Simulation summary

bismuth aluminum telluride BiAl3Te3 [Cm]; r2SCAN+rVV10; net spin moment 0.00 μ_B/atom
TiNbMn2 intermetallic [Fm-3m]; DFT-r2SCAN; net spin moment 0.15 μ_B/atom
strontium aluminum tungsten nitride Sr3AlWN5 [P2_1/c]; DFT-r2SCAN; net spin moment 0.00 μ_B/atom
LiAlV2S6 [C2]; r2SCAN+rVV10; net spin moment 0.00 μ_B/atom
Y3Au2Ga9 [Immm]; DFT-r2SCAN; net spin moment 0.00 μ_B/atom
Cl3Cr2H3O3 [Cm]; r2SCAN+U (remark: the magnetic order is undecided); net spin moment 0.55 μ_B/atom
pyrite FeS2 [Pa-3]; DFT-r2SCAN; net spin moment 0.00 μ_B/atom
lithium mercury indium antimonide LiHgIn3Sb4 [P-43m]; r2SCAN+rVV10; net spin moment 0.00 μ_B/atom
barium antimonide BaSb2 [P2_1/c]; DFT-r2SCAN; net spin moment 0.00 μ_B/atom
AsCdGaS [R3m]; DFT-r2SCAN; net spin moment 0.00 μ_B/atom
WCuSi [Cmcm]; DFT-r2SCAN; net spin moment 0.00 μ_B/atom
Ga2IrO6 [P321]; DFT-r2SCAN; net spin moment 0.00 μ_B/atom
GeMg3O5 [P4/nmm]; DFT-r2SCAN; net spin moment 0.00 μ_B/atom
titanium germanide Ti7Ge [Ama2]; DFT-r2SCAN; net spin moment 0.04 μ_B/atom
CuSc2O4 [I41/amd]; DFT-r2SCAN (remark: the magnetic order is undecided); net spin moment 0.00 μ_B/atom
nickel gallium oxide NiGa3O3 [P321]; DFT-r2SCAN; net spin moment 0.00 μ_B/atom
vanadium phosphide V2P [Pnnm]; DFT-r2SCAN; net spin moment 0.00 μ_B/atom
platinum germanide PtGe3 [R-3m]; DFT-r2SCAN; net spin moment 0.00 μ_B/atom
Rh6SbTe15 [R3]; DFT-r2SCAN; net spin moment 0.00 μ_B/atom
manganese gallium silicide MnGa2Si3 [P-4m2]; DFT-r2SCAN (remark: the magnetic order is undecided); net spin moment 0.11 μ_B/atom
VSi4C5 [I-4]; DFT-PBEsol; net spin moment 0.10 μ_B/atom
vanadium copper phosphide VCu3P2 [P4_2/mcm]; r2SCAN+rVV10; net spin moment 0.00 μ_B/atom
Ti3SiO6 [Pca21]; r2SCAN+U; net spin moment 0.00 μ_B/atom
magnesium tantalum oxide Mg2TaO4 [Cc]; DFT-r2SCAN; net spin moment 0.00 μ_B/atom